Computed values

O(2×1)/W(110) with threefold-hollow adsorption at θ_O = 0.5, C atom (in C6H14N; bonded to H, N and 2 C; C-N 1.50 Å, C-C 1.53 to 1.54 Å) of the adsorbed product of the step SiH3(NiPr2) → SiH3* + NiPr2*, surface concentration Γ = 0.88 nm⁻²
functional: r²SCAN ΔSCF on r²SCAN+rVV10 geometries
remark: its lab check passed, but had no case like this; the product may have lower forms
C 1s binding energy (referenced to the Fermi level, calibrated to one measured line): 285.14 eV

the reaction MoBr* → Mo* + Br* on Si-terminated hexagonal MoSi2(10-11)
functional: harmonic transition-state theory on r²SCAN+rVV10//rev-vdW-DF2
remark: the same calculation in rev-vdW-DF2 missed its lab check on barriers; the surface itself rearranges; no saddle, and the path may rise further
log10 k_b (s⁻¹ per site, unit coverages) at 300 °C: 13.1

SiO2 on Si0.5Ge0.5(001) strained to Si, Si dangling bond (backed by two Si and one Ge, a centre of the Pb family) with N in place of the Si near the interface, 0.9 Å into the Si0.5Ge0.5 from interface 1
functional: TASK
remark: one site in one model; one charge is only metastable; the same calculation in HSE06 missed its lab check
energy of the 0/-1 transition level relative to the valence-band edge of Si0.5Ge0.5: 1.09 eV
energy of the 0/-2 transition level relative to the valence-band edge of Si0.5Ge0.5: 1.00 eV
energy of the -1/-2 transition level relative to the valence-band edge of Si0.5Ge0.5: 0.91 eV

monoclinic HfO2 (P21/c), W on Hf's site next to a vacancy of O, charge 0, spin 1, on the O site with 4 Hf at a mean 2.20 Å, about C1 symmetry, nucleus: O with 1 W at 2.16 Å and 3 Hf at 2.17 to 2.20 Å, 2.16 Å from the atom with the most spin
functional: r²SCAN on HSE06 geometries
remark: in a test radical the isotropic part was over 25% off the all-electron value
¹⁷O hyperfine coupling (A_xx + A_yy + A_zz)/3: -1.74 MHz
¹⁷O anisotropic hfi parameter (A∥ − a)/2: 2.16 MHz

the reaction Rh(CH2CHCH2)3* → Rh(CH2CHCH2)2* + CH2CHCH2* on Rh(111) precovered with 7.6 CO per nm², 1.57 nm² cell
functional: r²SCAN+rVV10//rev-vdW-DF2
remark: the same calculation in rev-vdW-DF2 missed its lab check on clean surfaces' barriers; an adsorbed state may be short-lived; the path may rise further; only an estimate, as no saddle converged; the slab's lower magnetic state isn't used
E_TS − E_IS, with the adsorbed reactant as initial state: 0.33 eV

α-aluminum fluoride (#167), nickel interstitial defect
functional: DD-RSH-CAM
remark: a lower state may be missing; less sure for a partly filled d or f shell; the host's gap may be too wide; this method missed its lab check
E_CBM - E(-/2-): 0.64 eV

gaseous SiH2(NSi2H6), name: (disilylamido)dihydridosilicon
functional: G0W0@ωB97X-D3(BJ)//ωB97X-D3(BJ)
remark: not checked against measurements
binding energy of the occupied level numbered 7 from the HOMO, degenerate sets counted once: 13.7 eV
binding energy of the occupied level numbered 8 from the HOMO, degenerate sets counted once: 14.0 eV
binding energy of the occupied level numbered 9 from the HOMO, degenerate sets counted once: 14.2 eV
binding energy of the occupied level numbered 10 from the HOMO, degenerate sets counted once: 16.8 eV
binding energy of the occupied level numbered 11 from the HOMO, degenerate sets counted once: 18.4 eV
binding energy of the occupied level numbered 12 from the HOMO, degenerate sets counted once: 18.7 eV

α-cristobalite SiO2(101) surface with 4.9 single silanol groups/nm², reaction O-SiCl3* + H2 → O-SiHCl2* + HCl (co-reactant's ligand exchange; following O-H* + SiCl4 → O-SiCl3* + HCl; the grafted Si is bonded to one O of the surface), periodic cell with a 1.63 nm² cross section
functional: transition-state theory on HSE06-D3(BJ)//r²SCAN+rVV10 with a ωB97M-V cluster correction
remark: r2SCAN+rVV10 missed its lab check on barriers
log10 of the barrier-crossing rate in s⁻¹ per vacant site from the gas phase at 100 °C and 1 Torr: -27.9
log10 of the barrier-crossing rate in s⁻¹ per vacant site from the gas phase at 200 °C and 1 Torr: -21.1
log10 of the barrier-crossing rate in s⁻¹ per vacant site from the gas phase at 300 °C and 1 Torr: -16.7
log10 of the barrier-crossing rate in s⁻¹ per vacant site from the gas phase at 400 °C and 1 Torr: -13.6

wurtzite AlN (P63mc), Au on Al's site, net spin 2 μB at charge +2 and 3 μB at charge +1
functional: HISS
remark: a lower electronic state was found; such values missed their lab check
ΔE_rel at q = +2, initial geometry q = +1: 0.81 eV
ΔE_rel at q = +1, initial geometry q = +2: 2.17 eV

H elimination from adsorbed Ir(hfac)(CO)2, Ir(hfac)(CO)2* → Ir(CF3C(O)CC(CF3)O)(CO)2* + H*, on Ir(111) at a NH precoverage of 5.6 nm⁻², 1.61 nm² cell, hfac: hexafluoroacetylacetonate
functional: harmonic transition-state theory on rev-vdW-DF2
remark: this method missed its lab check on clean surfaces' barriers; the layer rearranges into a lower form than its reference; the layer has a lower arrangement that the search missed; the barrier may be too high, as the path starts above the reactants' lowest state; counts from the reactant's rearranged layer; the top may be too high, as its layer is in a higher form than the reactant's; the search may have missed a lower arrangement of the layer; may be too fast, as any rise to the separated fragments isn't counted
log10 of the rate constant of the forward reaction in s⁻¹ at 200 °C: -6.4
log10 of the rate constant of the forward reaction in s⁻¹ at 300 °C: -3.0
log10 of the rate constant of the forward reaction in s⁻¹ at 400 °C: -0.7

the aqueous equilibrium [Ta(H2PO4)2(OH)3(H2O)] ⇌ [Ta(HPO4)(H2PO4)(OH)3]⁻ + H2O + H⁺, ligand, in any protonation state: phosphate
functional: ωB97M-V/SMD//B3LYP-D4 with 12 explicit outer waters
remark: this method missed its lab check; the method's mean absolute error on like measurements is 1.6 log units
pKa value at 25 °C: 0.9
ΔG°_rxn(25 °C): 5.2 kJ mol⁻¹

alpha-Al2O3 (R-3c), F on O's site, net spin 0 μB at charge +1 and 1 μB at charge 0
functional: HSE06
remark: one charge is never the lowest (negative U); from an extrapolated curve; such values missed their lab check
ΔE_rel at q = 0, initial geometry q = +1: 2.13 eV
Huang–Rhys S of the final charge state 0 after a vertical transition at the geometry of charge state +1: 40

the aqueous cleavage of the Si-O bond of Si(OSiH3)F2-OSiH3 (a cluster model of SiO2) by acid hydrolysis with H3O⁺, 1 further explicit water, etchant at 1 mol/L, an alternative to the lowest path found, associative path
functional: ωB97M-V/C-PCM//B3LYP-D4
remark: this method missed its lab check; with so few waters the barrier may be far off
Gibbs free energy of activation ΔG‡ at 25 °C for the greatest climb from the reactants or any previously reached minimum: 110.3 kJ mol⁻¹

amorphous In-Ga-Zn oxide (In:Ga:Zn = 1:2:1), O atom (bonded to 2 Ga and 1 Zn; 2.80 Å from the defect) at an O vacancy holding two H (charge +2; as one H on metal and a hydroxyl; the missing O was bonded to 2 In, 1 Ga and 1 Zn; nearest metals Zn at 2.0 Å, In at 2.2 Å, In at 2.3 Å, Ga at 2.5 Å and In at 3.4 Å)
functional: LAK on r²SCAN geometries
remark: such values missed their lab check; a learned potential made the glass
C_Q(¹⁷O): 6.10 MHz

(101)-oriented TiO2/SiO2 superlattice in the rutile structure, (m, n) = (3, 1) cation layers, stress σ = 0, space group P21/c
functional: r²SCAN+rVV10
remark: not checked against measurements
O character of the VBM: 0.98
titanium character of the conduction-band-edge states: 0.96

silicon carbide (#216), In substituting for Si at the C core of a 90° Shockley partial, Burgers vector 1/6⟨112⟩, line along ⟨110⟩, glide plane (111), core structure: glide set, with the double-period reconstruction, one defect per 12.3 Å of line
functional: r2SCAN
remark: this method missed its lab check in Si
binding energy to the dislocation in charge state -1 (positive = attractive): 1.19 eV
binding energy to the dislocation in charge state 0 (positive = attractive): 1.34 eV